| crystal | system | theory | remark | core-level Cu 2p3/2 binding energy (from the Fermi level, calibrated to one measured line) [eV] | core-level Cu 2p3/2 binding-energy shift (relative to the substrate's own line) [eV] |
|---|---|---|---|---|---|
| adsorbate-free Cu(111) | surface Cu atom (bonded to 9 Cu, and to Cl of the adsorbate; 0.1 Å above the adsorbate-free surface's top heavy atom; one of 2 alike) beside intact adsorbed SbCl3, coverage = 1.14/nm2 | PBEsol ΔSCF on r2SCAN+rVV10 geometries | its lab check passed, but had no case like this; at best metastable, as a reacted form is lower | 932.65 | -0.16 |